reaction Ta(CH3)3Cl2(g) + SiH3N(CH3)2(g) → Ta(N(CH3)2)(CH3)2Cl2(g) + SiH3CH3(g) (ligand exchange) by ωB97X-D3(BJ) → interatomic distance R(Ta-N) of the newly created bond in the first product 1.92 angstrom, MBO(Ta–N) for the new bond in the first product 1.28, q_Hirshfeld(Ta) in product 1 0.65 e, r_Si–C (new bond in product 2) 1.87 angstrom, Mayer bond order (MBO) of the newly formed Si–C bond in the second product 1.10, Hirshfeld partial charge q(Si) in the second product 0.31 e
post-reaction adduct of the vapor-phase silylation Ta(N(CH3)2)5 + Si2H6 → Ta(N(CH3)2)4(SiH3) + SiH3N(CH3)2, S = 0 by ωB97X-D3(BJ) → scissile Ta–N bond distance 4.39 angstrom, Mayer bond index of the Ta-N bond that the reaction cleaves 0.00, interatomic distance for the Si–Si bond that undergoes cleavage 3.84 angstrom, Mayer bond order of the Si-Si bond cleaved in the reaction 0.00, d(Ta–Si) for the bond formed by the reaction 2.63 angstrom, Mayer bond order of the Ta–Si bond formed in the reaction 0.97